4H-SiC, nitrogen interstitial, net spin 1 μB at charge +2 and 0 μB at charge +1 by HSE06 hybrid DFT (remark: such values missed their lab check) => relaxation energy (charge +2, from the geometry of charge +1) 0.50 eV, Huang Rhys factor (charge +2, from the geometry of charge +1) 7.2, effective phonon energy (charge +2, along the +2/+1 configuration coordinate) 63 meV, relaxation energy (charge +1, from the geometry of charge +2) 0.55 eV, Huang Rhys factor (charge +1, from the geometry of charge +2) 7.5, effective phonon energy (charge +1, along the +2/+1 configuration coordinate) 69 meV
monoclinic HfO2 in P21/c, nickel atom occupying a hafnium lattice site, net spin 2 μB at charge -2 and 1 μB at charge -3 by HSE06 hybrid DFT (remark: such values missed their lab check) => relaxation energy (charge -2, from the geometry of charge -3) 1.61 eV
β-Si3N4 in P63/m, Rh on Si's site, net spin 1 μB at charge 0 and 2 μB at charge -1 by HISS (remark: such values missed their lab check) => relaxation energy (charge 0, from the geometry of charge -1) 0.76 eV, Huang Rhys factor (charge 0, from the geometry of charge -1) 13, effective phonon energy (charge 0, along the 0/-1 configuration coordinate) 51 meV, relaxation energy (charge -1, from the geometry of charge 0) 0.81 eV, Huang Rhys factor (charge -1, from the geometry of charge 0) 14, effective phonon energy (charge -1, along the 0/-1 configuration coordinate) 50 meV
C in Fd-3m, substitutional iron atom, net spin 0 μB at charge 0 and 1 μB at charge -1 by DD-r2SCAN (remark: such values missed their lab check) => relaxation energy (charge 0, from the geometry of charge -1) 0.24 eV, Huang Rhys factor (charge 0, from the geometry of charge -1) 4.5, effective phonon energy (charge 0, along the 0/-1 configuration coordinate) 54 meV, relaxation energy (charge -1, from the geometry of charge 0) 0.26 eV, Huang Rhys factor (charge -1, from the geometry of charge 0) 4.6, effective phonon energy (charge -1, along the 0/-1 configuration coordinate) 55 meV
diamond cubic Si in Fd-3m, interstitial Tc, net spin 1 μB at charge 0 and 2 μB at charge -1 by DD-r2SCAN (remark: such values missed their lab check) => relaxation energy (charge 0, from the geometry of charge -1) 0.02 eV, Huang Rhys factor (charge 0, from the geometry of charge -1) 0.59, effective phonon energy (charge 0, along the 0/-1 configuration coordinate) 29 meV, relaxation energy (charge -1, from the geometry of charge 0) 0.02 eV, Huang Rhys factor (charge -1, from the geometry of charge 0) 0.58, effective phonon energy (charge -1, along the 0/-1 configuration coordinate) 29 meV
wurtzite GaN in P63mc, silver interstitial, net spin 1 μB at charge +2 and 0 μB at charge +1 by r2SCAN meta-GGA (remark: one charge would lose its carrier to a band; from an extrapolated curve; such values missed their lab check) => relaxation energy (charge +2, from the geometry of charge +1) 0.36 eV, Huang Rhys factor (charge +2, from the geometry of charge +1) 11
sapphire (Al2O3), carbon interstitial, net spin 1 μB at charge +3 and 0 μB at charge +2 by HSE06 hybrid DFT (remark: the same atoms are lower as another defect; such values missed their lab check) => relaxation energy (charge +3, from the geometry of charge +2) 2.36 eV, Huang Rhys factor (charge +3, from the geometry of charge +2) 51, effective phonon energy (charge +3, along the +3/+2 configuration coordinate) 42 meV, relaxation energy (charge +2, from the geometry of charge +3) 2.73 eV, Huang Rhys factor (charge +2, from the geometry of charge +3) 46, effective phonon energy (charge +2, along the +3/+2 configuration coordinate) 55 meV
InGaZnO4 in P2/m, vacancy of O next to a vacancy of Zn, with its cations ordered, on the O site with 2 Ga + 2 Zn neighbours at a mean 1.99 Å, net spin 0 μB at charge +2 and 1 μB at charge +1, in a metastable form at charge +2 by HSE06 hybrid DFT (remark: may be a broken-symmetry spin state; one charge is never the lowest (negative U); from an extrapolated curve; such values missed their lab check) => relaxation energy (charge +2, from the geometry of charge +1) 1.27 eV, Huang Rhys factor (charge +2, from the geometry of charge +1) 47
α-quartz SiO2 in P3221, interstitial Cu, net spin 0 μB at charge +1 and 1 μB at charge 0 by HSE06 hybrid DFT (remark: one charge is never the lowest (negative U); such values missed their lab check) => relaxation energy (charge +1, from the geometry of charge 0) 2.89 eV
β-Ga2O3, silver atom occupying a gallium lattice site, on the Ga site with 6 O neighbours at a mean 2.00 Å, net spin 2 μB at charge 0 and 1 μB at charge -1 by HISS (remark: such values missed their lab check) => relaxation energy (charge 0, from the geometry of charge -1) 1.08 eV, Huang Rhys factor (charge 0, from the geometry of charge -1) 22, effective phonon energy (charge 0, along the 0/-1 configuration coordinate) 43 meV, relaxation energy (charge -1, from the geometry of charge 0) 1.14 eV, Huang Rhys factor (charge -1, from the geometry of charge 0) 26, effective phonon energy (charge -1, along the 0/-1 configuration coordinate) 38 meV